Computed values

Compound & Symmetry & System & Theory & Remark & Result \\
\hline
Nb2O2F3 & C2/c & (001) surface, 8.1 Å film & SOGGA & - & electron work function 3.84 eV \\
MgLa2VO6 & R-3 & neutral V-on-La antisite, 30-atom cell, from the pure elements & HSE06 & doubtful: it includes the strain energy of another functional's geometry & E$_{form}$ 4.15 eV \\
Ge4TeSe3 & R-3m & - & rVV10 & - & cell volume per atom 26.6 A^3/atom \\
Zr10AlSnSb4 & C2 & neutral Zr vacancy (6-fold site), 32-atom cell & r2SCAN+SOC & - & density of states within about 0.4 eV of the Fermi energy 0.690 states/eV per atom \\
Ca3RhGa3Ge2 & P-62m & neutral Ge-on-Ga antisite, 27-atom cell, from the pure elements & HSE06 & doubtful: it includes the strain energy of another functional's geometry & E$_{form}$ -0.03 eV \\
SnGe$_{5}$Si$_{2}$ & Pm & neutral Si vacancy (site 2 of 2), 32-atom cell, from the pure elements & vdW-DF3-opt2 & doubtful: it includes the strain energy of another functional's geometry & E$_{form}$ 1.17 eV \\
Ca$_{2}$Zn$_{3}$(1 0 0) surface & Immm & 4.4 Å film & GGA-PBEsol & - & electron work function 2.93 eV \\
Ga$_{3}$Al$_{5}$P$_{2}$As$_{6}$ & R3m & neutral As vacancy (site 3 of 6), 48-atom cell, from the pure elements & GGA-PBEsol & - & E$_{form}$ 3.27 eV \\
ZrSnO$_{4}$ & I$\bar{4}$m2 & - & PET-MAD-S 1.6+D3(BJ) (machine-learned potential) & - & cell volume per atom 14.0 A^3/atom \\
Ge$_{3}$S$_{2}$Se & P2$_{1}$/m & - & HSE06 & - & calculated largest E$_{g}$ near the Fermi energy 0.892 eV; calculated energy of the lowest unoccupied state relative to the highest occupied state 0.892 eV \\
NbSnS$_{2}$Se$_{2}$ & P$\bar{3}$m1 & In incorporated on the Sn sublattice, 1 in 4 & LDA & doubtful: it includes the strain energy of another functional's geometry & ΔE$_{sub}$ 0.07 eV \\
KNaCdSnS$_{4}$(1 0 0) surface & I$\bar{4}$ & 10.5 Å film & SCAN+rVV10 & - & ionization potential 6.24 eV \\
ScHfCu & - & (100) film, about 8 Å thick, with Au for the outermost Cu & GGA-PBEsol & - & degree of spin polarisation around E$_{F}$ 0.44 % \\
VMoMn4 & F-43m & neutral V vacancy, 24-atom cell & GGA-PBEsol & - & density of states within about 0.4 eV of the Fermi energy 1.365 states/eV per atom \\
FePt$_{2}$Ni & C2/m & - & HSE06 & - & net spin moment 1.41 μB/atom \\
Cu6NbWTe8 & P-4m2 & neutral Te-on-Cu antisite (site 2 of 3), 32-atom cell & HSEsol & doubtful: a missing or small moment may come from starting with too little spin, or none & density of states within about 0.4 eV of the Fermi energy 0.230 states/eV per atom \\
TaW3S2Se6 & P3m1 & - & rev-vdW-DF2 & - & density of states within about 0.4 eV of the Fermi energy 0.216 states/eV per atom \\
TiNiAl$_{2}$(11$\bar{2}$0) surface & P3m1 & 5.6 Å film & EAM (force field) & - & E$_{surf}$ 1.28 J/m² \\
Pd$_{3}$B$_{2}$ & R$\bar{3}$c & - & r²SCAN & - & formation energy -0.15 eV per atom \\
Pd2AuSn4 & R-3m & (0001) surface, 9.2 Å film & optB86b-vdW & - & electron work function 4.19 eV \\
PtNiF$_{2}$ & R$\bar{3}$m & neutral Pt-on-Ni antisite defect, 36-atom cell, from the pure elements & LDA & doubtful: it includes the strain energy of another functional's geometry & E$_{form}$ 4.15 eV \\
Li$_{6}$AsSb & P$\bar{6}$m2 & neutral O in an interstitial position, 24-atom cell, from the pure elements & r²SCAN & doubtful: it includes the strain energy of another functional's geometry & E$_{form}$ -2.58 eV \\
Pd$_{5}$Se & C2/m & - & r²SCAN & - & formation energy -0.10 eV per atom \\
ZrAuGe$_{2}$ & P4/nmm & - & HSE06 & doubtful: it includes the strain energy of another functional's geometry & formation energy -0.46 eV per atom \\
NiCuZnAl & P4mm & - & HSE06 & doubtful: it includes the strain energy of another functional's geometry & formation energy -0.35 eV per atom \\
SrPt3P & C2/m & La substituting for Sr, 1 in 6 & r2SCAN+rVV10+SOC & doubtful: the cells may differ in a second way, such as a distortion that only some of them made, so their differences needn't come from the stated change & density of states within about 0.4 eV of the Fermi energy 0.380 states/eV per atom \\
Hf$_{2}$IrSi$_{2}$(1 0 0) surface & Immm & 7.5 Å film & r²SCAN & - & electron work function 4.38 eV \\
BaCrS$_{3}$ & P6$_{3}$/mmc & Al incorporated on the Cr sublattice, 1 in 6 & HSE06 & - & density of states within about 0.4 eV of the Fermi energy 0.317 states/eV per atom; degree of spin polarisation around E$_{F}$ 59.46 %; net spin magnetization integrated over the cell 9.079 μB; maximum atom-resolved spin moment 2.762 μB \\
La$_{2}$CuZn$_{4}$Al$_{3}$ & P$\bar{4}$m2 & neutral Zn vacancy (site 3 of 3), 30-atom cell, from the pure elements & HSE06 & doubtful: it includes the strain energy of another functional's geometry & E$_{form}$ 1.16 eV \\
Y$_{2}$Pt$_{8}$P & Cm & neutral Pt vacancy (site 2 of 5), 33-atom cell, from the pure elements & r2SCAN+SOC & doubtful: it includes the strain energy of another functional's geometry & E$_{form}$ 1.88 eV \\
La4Co2Sn5 & C2/m & - & r²SCAN & - & average distance from La to its 10 nearest neighbors 3.383 Å \\
CdHgZn2Se4 & P1 & - & HISS & - & calculated largest E$_{g}$ near the Fermi energy 1.585 eV; calculated energy of the lowest unoccupied state relative to the highest occupied state 1.585 eV \\